First-principles data

Mg6ZnGa (C2/m, #12) by HISS → DOS within ~0.4 eV of EF 0.324 states/eV per atom
CoPtNi2 (I4/mmm, #139) by PBEsol → DOS within ~0.4 eV of EF 1.335 states/eV per atom, electron spin polarization in an energy window around EF -56.24 %, largest local magnetic moment (spin contribution) 1.787 Bohr magnetons